Crystal	Symmetry	System	Method	Bulk modulus [GPa]
tetragonal TiZrLa2Ge2	P-4m2	-	MACE-MPA-0 (machine-learned potential)	56
orthorhombic TiAu2	Cmcm	-	EAM (force field)	135
trigonal Cu2LaLiP2	P-3m1	-	PET-MAD-S 1.6 (machine-learned potential)	87
tetragonal ZnCo4Fe2Si	P4/mmm	1 + 1 superlattice	MACE-MPA-0 (machine-learned potential)	215